Computed values

With harmonic transition-state theory on rev-vdW-DF2, we obtain for the reaction Ru(PhEt)(chd)* + O* → Ru(PhEt)* + cyclo[CH(O)CH2CH2CHCHCH]* on Ru(0001) precovered with 7.5 O per nm² (1.59 nm² cell, PhEt: ethylbenzene, chd: 1,3-cyclohexadiene) (remark: this method missed its lab check on clean surfaces' barriers; only an estimate, as no saddle converged; may be too fast, as any rise to the separated fragments isn't counted) a lg(kf/s⁻¹) at 200 °C, site-normalised, unit coverages of -11.3, a lg(kf/s⁻¹) at 300 °C, site-normalised, unit coverages of -6.9 and a lg(kf/s⁻¹) at 400 °C, site-normalised, unit coverages of -3.9. Calculations on the elementary step N2* → 2N* on the Mo(321) surface with harmonic transition-state theory on optB88-vdW//rev-vdW-DF2 (remark: the same calculation in rev-vdW-DF2 missed its lab check on barriers) yield a 200 °C forward rate constant, log10(k/s⁻¹) of 11.1, a 300 °C forward rate constant, log10(k/s⁻¹) of 11.5, a 400 °C forward rate constant, log10(k/s⁻¹) of 11.7, a common logarithm of the rate constant of the back reaction in s⁻¹ per site, at 300 °C and unit coverages of -2.3 and a base-10 logarithm of the reactive sticking coefficient at 300 °C of 0.0. With harmonic transition-state theory on RPBE//rev-vdW-DF2, we obtain for scission of surface-bound Co(CO)2 into surface-bound Co(CO) and CO on Co(0001) a 200 °C forward rate constant, log10(k/s⁻¹) of 10.4, a 300 °C forward rate constant, log10(k/s⁻¹) of 10.9, a 400 °C forward rate constant, log10(k/s⁻¹) of 11.3 and a common logarithm of the rate constant of the back reaction in s⁻¹ per site, at 300 °C and unit coverages of 11.7. With harmonic transition-state theory on r2SCAN+rVV10//rev-vdW-DF2, we obtain for the reaction Mo(HN(CH3)2)(N(CH3)2)3(NH)* → Mo(N(CH3)2)3(NH)* + HN(CH3)2* on Mo/N-terminated β-Mo2N(001) (remark: the same calculation in rev-vdW-DF2 missed its lab check on barriers; the barrier may be too low, as DFT didn't follow the whole path; a much lower path may exist; the saddle is mainly another motion than the bond's breaking) a 200 °C forward rate constant, log10(k/s⁻¹) of -4.0, a 300 °C forward rate constant, log10(k/s⁻¹) of -0.5, a 400 °C forward rate constant, log10(k/s⁻¹) of 1.9 and a common logarithm of the rate constant of the back reaction in s⁻¹ per site, at 300 °C and unit coverages of -10.8. With harmonic transition-state theory on rev-vdW-DF2, we obtain for the reaction AlCpCl2* → AlCl2* + (Cp)* on Al-terminated θ-CuAl2(001) (remark: this method missed its lab check on barriers) a 200 °C forward rate constant, log10(k/s⁻¹) of 7.6, a 300 °C forward rate constant, log10(k/s⁻¹) of 8.1, a 400 °C forward rate constant, log10(k/s⁻¹) of 8.5, a common logarithm of the rate constant of the back reaction in s⁻¹ per site, at 300 °C and unit coverages of 7.6 and a base-10 logarithm of the reactive sticking coefficient at 300 °C of 0.0. Calculations on the dissociation of adsorbed CH3CH(CH3)NCCH3 into adsorbed CH3CH(CH3)NCCH2 and H on the Al/Ni-terminated NiAl(110) surface with harmonic transition-state theory on r2SCAN+rVV10//rev-vdW-DF2 (remark: the same calculation in rev-vdW-DF2 missed its lab check on barriers) yield a 200 °C forward rate constant, log10(k/s⁻¹) of 2.3, a 300 °C forward rate constant, log10(k/s⁻¹) of 3.9, a 400 °C forward rate constant, log10(k/s⁻¹) of 5.1 and a common logarithm of the rate constant of the back reaction in s⁻¹ per site, at 300 °C and unit coverages of 5.3. With harmonic transition-state theory on RPBE//rev-vdW-DF2, we obtain for Nb(CH3)3Cl2(a) → Nb(CH2)(CH3)2Cl2(a) + H(a) on the Si-terminated (10-12) face of NbSi2 (remark: the barrier may be too low, as DFT didn't follow the whole path; the reactant is unbound in this method, so this means little) a 200 °C forward rate constant, log10(k/s⁻¹) of 8.7, a 300 °C forward rate constant, log10(k/s⁻¹) of 9.5 and a 400 °C forward rate constant, log10(k/s⁻¹) of 10.0. Calculations on the surface reaction Rh(C2H5)Cl2(ads) + H(ads) → RhCl2(ads) + C2H6(ads) on Rh(111) with harmonic transition-state theory on rev-vdW-DF2 (remark: this method missed its lab check on barriers) yield a lg(kf/s⁻¹) at 200 °C, site-normalised, unit coverages of 4.6, a lg(kf/s⁻¹) at 300 °C, site-normalised, unit coverages of 6.1, a lg(kf/s⁻¹) at 400 °C, site-normalised, unit coverages of 7.2 and a common logarithm of the rate constant of the back reaction in s⁻¹ per site, at 300 °C and unit coverages of 5.2.